1. hexagonal SrPd3Ag2 in No. 191: r2SCAN meta-GGA Im ε_inter at ħω = 3 eV 8.8, Im ε_inter at ħω = 5 eV 3.5
2. rhombohedral Sc4Pd3Ge in No. 166: r2SCAN meta-GGA bare conduction-electron plasma energy Ep 4.79 eV, lowest of the three principal unscreened plasma energies 4.30 eV, ħω of the lowest plasmon 12.71 eV, plasmonic figure of merit −ε′/ε″ at 633 nm 0.25, fraction of incident sunlight absorbed by an opaque specimen 45 %, visible light transmittance of a 10 nm film 48 %
3. orthorhombic La3Cu4 in No. 63: r2SCAN meta-GGA (remark: metallic, and in good metals electrons carry most of the heat) Pugh ratio (K/G) 5.01, speed of longitudinal sound waves 3.29 km s⁻¹, S-wave velocity VS 1.31 km s⁻¹, vm 1.48 km s⁻¹, characteristic Debye temperature Θ 157 K, glass limit of κ_lat 0.42 W/(m·K)
4. trigonal HfZr3Bi2P2 in No. 156: r2SCAN meta-GGA Drude plasma frequency 2.32 eV, Fermi velocity vF (rms) 4.24 ×10⁵ m/s, ρ0λ product 43.8 ×10⁻¹⁶ Ω m², min. plasma freq. 2.07 eV, ωp,max 2.43 eV, ρλ product along the best axis 39.5 ×10⁻¹⁶ Ω m²
5. orthorhombic Ta2Nb2Pd in No. 69: r2SCAN meta-GGA volume per atom 17.3 Å^3/atom
6. CaMg3Ga2 in Immm: r2SCAN meta-GGA elastic constant C11 98.2 GPa, elastic constant C12 30.2 GPa, elastic constant C13 15.7 GPa, elastic constant C22 82.9 GPa, elastic constant C23 17.8 GPa, elastic constant C33 98.8 GPa
7. monoclinic Bi4PdO7 in No. 12: HSE06 hybrid DFT theoretical band gap 1.39 eV
8. monoclinic Ti5NbC3 in No. 12: r2SCAN meta-GGA theoretical band gap 0.00 eV
9. Ag3CoF6 in Immm: r²SCAN+U shifted to the HSE06 gap refractive index na at 589 nm 1.92, refractive index at 589 nm for light polarized along b 1.93, refractive index along the c axis at 589 nm 1.96
10. Y6PN2S3 in C2/m: r2SCAN meta-GGA density of states at the Fermi level 0.28 per eV per atom
11. orthorhombic Rb3Tl3As2 in No. 63: r²SCAN+rVV10 distance between the nearest thallium and arsenic atoms 2.85 Å, distance between the nearest rubidium and arsenic atoms 3.54 Å, distance between the nearest rubidium and thallium atoms 3.58 Å
12. orthorhombic Fe4RhAl5 in No. 47: r2SCAN meta-GGA distance between the nearest iron and aluminum atoms 2.48 Å, distance between the nearest rhodium and aluminum atoms 2.59 Å
13. cubic PdAu2Bi in No. 216: r2SCAN meta-GGA palladium 4d density of states at the Fermi energy per eV per palladium atom 0.19, gold 5d density of states at the Fermi energy per eV per gold atom 0.063, bismuth 6s density of states at the Fermi energy per eV per bismuth atom 0.019, bismuth 6p density of states at the Fermi energy per eV per bismuth atom 0.33
14. trigonal TlScGeI6 in No. 149: r²SCAN + SOC spin-orbit-induced spin splitting in the valence band 170 meV, VB spin-splitting coefficient α 0.66 eV Å, energy separation of the spin-split conduction bands 42 meV
15. monoclinic K2CeBr4Cl2 in No. 12: HSE06 hybrid DFT theoretical smallest direct gap 2.68 eV, theoretical Eg^SOC 2.54 eV
16. monoclinic C8H13I2NO in No. 4: r²SCAN+rVV10 theoretical smallest direct gap 2.72 eV, theoretical Eg^SOC 2.47 eV